Computed values

At the HSE06 level, the (10-10) facet of trigonal magnesium iridium antimonide (Mg2Ir3Sb) (space group No. 164) (3.8 Å thick) shows an electronic density of states near the Fermi level (within about 0.2 eV) of 0.574 states/eV per atom.

According to PBEsol, monoclinic In2MgPdPt2Zr3 (space group No. 8) has an electronic density of states near the Fermi level (within about 0.4 eV) of 0.518 states/eV per atom.

According to HSE06, In on the Mg site (In(Mg)) in tetragonal magnesium zinc sulfide (MgZnS2) (space group No. 115) (1/8 substitution) (remark: doubtful: it includes the strain energy of another functional's geometry) has a substitution energy of 3.23 eV.

At the LDA level, monoclinic La3LuSSeTe2 (space group No. 6) (remark: doubtful: it includes the strain energy of another functional's geometry) shows a formation enthalpy of -1.77 eV atom⁻¹.

At the r²SCAN+D3(BJ) level, Al on the Sn site (Al(Sn)) in trigonal hafnium tin telluride (HfSnTe4) (space group No. 156) (1/4 substitution) shows an a-axis length of 3.991 Å, a lattice parameter c of 13.74 Å, an average of the 6 shortest interatomic distances from the doping site of 2.796 Å and a change in average atomic volume of -1.875 %.

According to TASK, the (010) facet of monoclinic Ag2CdSeSiTe3 (space group No. 8) (17.5 Å thick) has a CBM depth below vacuum of 3.81 eV.

According to HSE06, Se on the As site (Se(As)) in trigonal AsGa2In2Sb3 (space group No. 156) (1/4 substitution) (remark: doubtful) has a total spin magnetic moment of the cell of 0.500 μ_B and a largest on-site spin moment of 0.038 μ_B.

According to r2SCAN, monoclinic SSc4Se5 (space group No. 12) (remark: doubtful: the average over energy may be far from the value at the Fermi level itself, and can even change the other way) has an electronic density of states near the Fermi level (within about 0.4 eV) of 0.105 states/eV per atom.

At the HISS level, the (010) facet of orthorhombic rubidium lithium iodide (Rb3Li2I5) (space group No. 71) (6.1 Å thick) shows a theoretical E_g (direct) of 4.839 eV.

According to r2SCAN, a neutral La vacancy in La2YGaN (space group P4/mmm) (30-atom cell) has an average outward breathing displacement of the defect's nearest neighbours of 0.063 Å and a max. displacement of host atoms of 0.438 Å.

According to optB86b-vdW, Ni on the Si site (Ni(Si)) in tetragonal calcium rhodium silicide (CaRhSi) (space group No. 129) (1/8 substitution) has an electronic density of states near the Fermi level (within about 0.4 eV) of 0.503 states/eV per atom.

According to PBEsol, Al4GaSb3Se3 (space group Pmm2) has a volume per atom of 27.9 Å³/atom.

According to HSEsol, the (100) facet of monoclinic Co3Ni8 intermetallic (space group No. 12) (11.3 Å thick) (remark: doubtful: it includes the strain energy of another functional's geometry) has a surface energy γ of 2.19 J m-2.

According to r2SCAN, orthorhombic FIRb (space group No. 69) has a volume per atom of 30.4 Å³/atom.

At the PBEsol level, Cd on the Ti site (Cd(Ti)) (10-fold site) in tetragonal Ti3Cu4 intermetallic (space group No. 139) (1/15 substitution) shows an electronic density of states near the Fermi level (within about 0.4 eV) of 0.555 states/eV per atom, a total spin magnetic moment of the cell of 0.000 μ_B and a largest on-site spin moment of 0.000 μ_B.

At the HSE06 level, neutral Cl on the As site (Cl(As)) in tetragonal AsBr2Ca3Cl (space group No. 123) (supercell of 28 atoms) shows a theoretical largest gap near E_F of 2.847 eV and a theoretical HOMO-LUMO energy gap ΔE_HL of 0.000 eV.